When hole transport in Cs$_2$PtH$_6$ (Fm$\bar{3}$m) is calculated with HSE06 with spin–orbit coupling, the thermoelectric power at 300 K and a carrier density of 1e+18 cm⁻³ is 710 uV/K, the thermoelectric power at 300 K and a carrier density of 1e+19 cm⁻³ is 512 uV/K, the thermoelectric power at 300 K and a carrier density of 1e+20 cm⁻³ is 316 uV/K and the thermoelectric power at 300 K and a carrier density of 1e+21 cm⁻³ is 137 uV/K.

We ran HSE06 with spin–orbit coupling on hole transport in TiS$_3$ (titanium trisulfide) (P2$_1$/m) and found that its maximum power factor divided by relaxation time at 300 K with a Seebeck coefficient magnitude of at least 100 μV/K is 7.5 ×10¹⁰ W/(m K² s) and its maximum power factor divided by relaxation time at 600 K with a Seebeck coefficient magnitude of at least 100 μV/K is 17 ×10¹⁰ W/(m K² s).

We ran r2SCAN meta-GGA on Li6Si2O7 (P-421m) (remark: signs depend on the cell's orientation) and found that its piezo constant e14 is 0.00 C/m2 and its piezo constant e36 is -0.01 C/m2.

We ran r2SCAN meta-GGA on Mg$_3$TeO$_6$ (magnesium orthotellurate) (R3) (at 600 K) and found that its lattice thermal conductivity is 5.3 W/m-K, its lattice thermal conductivity without isotope scattering is 5.3 W/m-K, its lattice thermal conductivity at a grain size of 100 nm is 4.0 W/m-K, its thermal diffusivity of the lattice is 1.5 mm²/s, its volumetric heat capacity at constant volume is 3.57 MJ/(m³ K) and its heat-capacity-weighted mean anharmonic linewidth relative to frequency (%) is 2.6.

When hole transport in B$_4$C (boron carbide) (Cm) is calculated with HSE06 with spin–orbit coupling, the thermoelectric power at 300 K and a carrier density of 1e+18 cm⁻³ is 433 uV/K, the thermoelectric power at 300 K and a carrier density of 1e+19 cm⁻³ is 240 uV/K, the thermoelectric power at 300 K and a carrier density of 1e+20 cm⁻³ is 84 uV/K and the thermoelectric power at 300 K and a carrier density of 1e+21 cm⁻³ is 58 uV/K.

We ran r2SCAN+rVV10 and r2SCAN on Sm$_3$Au$_3$Sb$_4$ (I$\bar{4}$3d) and found that its elastic modulus c$_{11}$ is 148 GPa, its elastic modulus c$_{12}$ is 60.6 GPa and its elastic modulus c$_{44}$ is 48.2 GPa.

When Ba2BiInS5 (Cmc21) is calculated with r2SCAN with spin–orbit coupling, the intrinsic carrier density at 900 K is 5.7e+15 cm^-3.

When Ca$_4$GeP$_4$ (P4$_2$/nmc) is calculated with r2SCAN with spin–orbit coupling (remark: The undoped crystal's own electrons and holes change the coefficient by 10 μV/K or more up to 10¹⁹ per cm³ at 600 K and up to 10²⁰ at 900 K, and the second set's often at heavier doping and lower temperature too. Those values, of which some even have their sign reversed, hang on the gap, and on giving electrons and holes the same relaxation time. r2SCAN usually makes a gap too narrow. HSE06 gives these bands a gap of 0.79 eV), the intrinsic S$_{aa}$(300 K) is -188 uV/K, the intrinsic S$_{aa}$(600 K) is -102 uV/K, the intrinsic S$_{aa}$(900 K) is -89 uV/K, the intrinsic Seebeck coefficient along the c axis at 300 K is -387 uV/K, the intrinsic Seebeck coefficient along the c axis at 600 K is -206 uV/K and the intrinsic Seebeck coefficient along the c axis at 900 K is -153 uV/K.